Computed values

- AgAsSe (No. 62): r2SCAN (remark: doubtful) mean phonon thermal conductivity κph at a temperature of 300 K 0.783 W m-1 K-1, average lattice thermal conductivity of the isotopically pure crystal at 300 K 0.784 W m-1 K-1
- ZnCdSe2 (P3m1), 2 + 2 superlattice: PET-OMAD-S+D3(BJ) (machine-learned potential) mean phonon thermal conductivity κph at a temperature of 300 K 3.284 W m-1 K-1, phonon thermal conductivity perpendicular to the c-axis at 300 K 3.470 W m-1 K-1, lattice contribution to the c-axis thermal conductivity at 300 K 2.913 W m-1 K-1, average lattice thermal conductivity of the isotopically pure crystal at 300 K 3.346 W m-1 K-1
- In2AlN3 (No. 156), at a pressure of 10 GPa: PET-OMAD-S (machine-learned potential) mean phonon thermal conductivity κph at a temperature of 300 K 55.53 W m-1 K-1, phonon thermal conductivity perpendicular to the c-axis at 300 K 65.08 W m-1 K-1, lattice contribution to the c-axis thermal conductivity at 300 K 36.45 W m-1 K-1, average lattice thermal conductivity of the isotopically pure crystal at 300 K 55.86 W m-1 K-1
- B3 beryllium telluride, [001] axis strained uniaxially by -1%: r2SCAN mean phonon thermal conductivity κph at a temperature of 300 K 80.78 W m-1 K-1, phonon thermal conductivity perpendicular to the c-axis at 300 K 81.47 W m-1 K-1, lattice contribution to the c-axis thermal conductivity at 300 K 79.42 W m-1 K-1, average lattice thermal conductivity of the isotopically pure crystal at 300 K 163.7 W m-1 K-1
- ordered Ga0.75Al0.25Sb (No. 215), at a pressure of 4 GPa: PET-OMAD-S (machine-learned potential) mean phonon thermal conductivity κph at a temperature of 300 K 22.50 W m-1 K-1, average lattice thermal conductivity of the isotopically pure crystal at 300 K 23.06 W m-1 K-1
- ordered In0.75Al0.25As (No. 156): PET-OMAD-S (machine-learned potential) mean phonon thermal conductivity κph at a temperature of 300 K 12.60 W m-1 K-1, phonon thermal conductivity perpendicular to the c-axis at 300 K 14.09 W m-1 K-1, lattice contribution to the c-axis thermal conductivity at 300 K 9.631 W m-1 K-1, average lattice thermal conductivity of the isotopically pure crystal at 300 K 12.62 W m-1 K-1
- t-zirconium oxide, biaxial ε∥ = -2%, (100) plane: PET-MAD-S 1.6 (machine-learned potential) mean phonon thermal conductivity κph at a temperature of 300 K 6.258 W m-1 K-1, phonon thermal conductivity perpendicular to the c-axis at 300 K 6.972 W m-1 K-1, lattice contribution to the c-axis thermal conductivity at 300 K 4.828 W m-1 K-1, average lattice thermal conductivity of the isotopically pure crystal at 300 K 6.284 W m-1 K-1; vs expt.: unstrained ZrO2 (P42/nmc): thermal conductivity = 2.3 W/(m K) (TZP ceramic); unstrained ZrO2 (tetragonal, P42/nmc): thermal conductivity = 2.5 W/(m K) (ceramic, 293 K, Y2O3-stabilised (Y-TZP))
- Li3VO4 (P-43m): PET-OMat-S (machine-learned potential) mean phonon thermal conductivity κph at a temperature of 300 K 15.45 W m-1 K-1, average lattice thermal conductivity of the isotopically pure crystal at 300 K 15.65 W m-1 K-1
- CdCN2 (cadmium carbodiimide) (No. 166), [1-100] axis strained uniaxially by +0.75%: PET-OMat-S (machine-learned potential) mean phonon thermal conductivity κph at a temperature of 300 K 4.095 W m-1 K-1, phonon thermal conductivity perpendicular to the c-axis at 300 K 3.555 W m-1 K-1, lattice contribution to the c-axis thermal conductivity at 300 K 5.173 W m-1 K-1, average lattice thermal conductivity of the isotopically pure crystal at 300 K 4.114 W m-1 K-1
- ordered Ga0.5Al0.5P (No. 115), at a pressure of 1.5 GPa: PET-MAD-S 1.6 (machine-learned potential) mean phonon thermal conductivity κph at a temperature of 300 K 51.94 W m-1 K-1, phonon thermal conductivity perpendicular to the c-axis at 300 K 56.89 W m-1 K-1, lattice contribution to the c-axis thermal conductivity at 300 K 42.02 W m-1 K-1, average lattice thermal conductivity of the isotopically pure crystal at 300 K 53.46 W m-1 K-1
- SiGeC2 (P-4m2): r2SCAN mean phonon thermal conductivity κph at a temperature of 300 K 237.7 W m-1 K-1, phonon thermal conductivity perpendicular to the c-axis at 300 K 256.0 W m-1 K-1, lattice contribution to the c-axis thermal conductivity at 300 K 201.2 W m-1 K-1
- Ba2AlTaO6 (barium aluminum tantalate) (No. 225): PET-OMat-S (machine-learned potential) mean phonon thermal conductivity κph at a temperature of 300 K 6.692 W m-1 K-1, average lattice thermal conductivity of the isotopically pure crystal at 300 K 6.716 W m-1 K-1
- MgZn2Te3 (No. 44): PET-OMAD-S (machine-learned potential) mean phonon thermal conductivity κph at a temperature of 300 K 12.40 W m-1 K-1, average lattice thermal conductivity of the isotopically pure crystal at 300 K 12.82 W m-1 K-1
- Si (elemental silicon) (No. 11): PET-OMAD-S (machine-learned potential) mean phonon thermal conductivity κph at a temperature of 300 K 37.64 W m-1 K-1, average lattice thermal conductivity of the isotopically pure crystal at 300 K 38.57 W m-1 K-1; vs expt.: Si (diamond cubic, Fd-3m): thermal conductivity = 150 W/(m K) (300 K)
- BeO (beryllia) (No. 136): PET-OMat-S+D3(BJ) (machine-learned potential) mean phonon thermal conductivity κph at a temperature of 300 K 216.0 W m-1 K-1, phonon thermal conductivity perpendicular to the c-axis at 300 K 168.0 W m-1 K-1, lattice contribution to the c-axis thermal conductivity at 300 K 311.9 W m-1 K-1, average lattice thermal conductivity of the isotopically pure crystal at 300 K 218.1 W m-1 K-1; vs expt.: BeO (P63mc): thermal conductivity = 270 W/(m K) (ceramic, 323 K, 99.5% BeO); BeO (bromellite, P63mc): thermal conductivity = 370 W/(m K) (in the basal plane); BeO (wurtzite, P63mc): thermal conductivity = 260 W/(m K)
- AgCuAl2O4 (No. 187), biaxial ε∥ = -0.5%, (0001) plane: PET-OMAD-S (machine-learned potential) mean phonon thermal conductivity κph at a temperature of 300 K 34.95 W m-1 K-1, phonon thermal conductivity perpendicular to the c-axis at 300 K 41.09 W m-1 K-1, lattice contribution to the c-axis thermal conductivity at 300 K 22.68 W m-1 K-1, average lattice thermal conductivity of the isotopically pure crystal at 300 K 35.36 W m-1 K-1
- InGaSb2 (P-4m2), 2 + 2 superlattice: r2SCAN mean phonon thermal conductivity κph at a temperature of 300 K 11.95 W m-1 K-1, phonon thermal conductivity perpendicular to the c-axis at 300 K 13.10 W m-1 K-1, lattice contribution to the c-axis thermal conductivity at 300 K 9.645 W m-1 K-1, average lattice thermal conductivity of the isotopically pure crystal at 300 K 12.06 W m-1 K-1; vs expt.: Ga0.5In0.5Sb (alloy, F-43m): thermal conductivity = 0.053 W/(cm K) (polycrystal, 300 K)
- NaBe4As3 (No. 166): r2SCAN mean phonon thermal conductivity κph at a temperature of 300 K 4.936 W m-1 K-1, phonon thermal conductivity perpendicular to the c-axis at 300 K 6.422 W m-1 K-1, lattice contribution to the c-axis thermal conductivity at 300 K 1.963 W m-1 K-1, average lattice thermal conductivity of the isotopically pure crystal at 300 K 4.936 W m-1 K-1
- CuHg2GaTe4 (No. 82): r2SCAN (remark: doubtful) mean phonon thermal conductivity κph at a temperature of 300 K 1.443 W m-1 K-1, lattice contribution to the c-axis thermal conductivity at 300 K 1.372 W m-1 K-1, average lattice thermal conductivity of the isotopically pure crystal at 300 K 1.448 W m-1 K-1
- ordered CuGa0.5Al0.5O2 (No. 58): PBEsol (remark: doubtful) mean phonon thermal conductivity κph at a temperature of 300 K 23.93 W m-1 K-1, average lattice thermal conductivity of the isotopically pure crystal at 300 K 24.29 W m-1 K-1
- Ca2AgInSe4 (No. 121): PBEsol (remark: doubtful) mean phonon thermal conductivity κph at a temperature of 300 K 0.646 W m-1 K-1, phonon thermal conductivity perpendicular to the c-axis at 300 K 0.757 W m-1 K-1, lattice contribution to the c-axis thermal conductivity at 300 K 0.424 W m-1 K-1, average lattice thermal conductivity of the isotopically pure crystal at 300 K 0.647 W m-1 K-1
- AlSb (aluminium antimonide) (No. 216): r2SCAN mean phonon thermal conductivity κph at a temperature of 300 K 62.37 W m-1 K-1, average lattice thermal conductivity of the isotopically pure crystal at 300 K 66.05 W m-1 K-1; vs expt.: thermal conductivity = 0.56 W/(cm K)
- SnGe (I212121): PET-MAD-S 1.6 (machine-learned potential) (remark: metallic, and in good metals electrons carry most of the heat; the lattice part leaves out scattering by electrons, so may be too high) mean phonon thermal conductivity κph at a temperature of 300 K 12.76 W m-1 K-1, average lattice thermal conductivity of the isotopically pure crystal at 300 K 13.33 W m-1 K-1
- 1T-HfSe2 (P-3m1), -0.5% uniaxial strain along [11-20]: PET-MAD-S 1.6+D3(BJ) (machine-learned potential) mean phonon thermal conductivity κph at a temperature of 300 K 5.874 W m-1 K-1, phonon thermal conductivity perpendicular to the c-axis at 300 K 8.088 W m-1 K-1, lattice contribution to the c-axis thermal conductivity at 300 K 1.447 W m-1 K-1, average lattice thermal conductivity of the isotopically pure crystal at 300 K 5.924 W m-1 K-1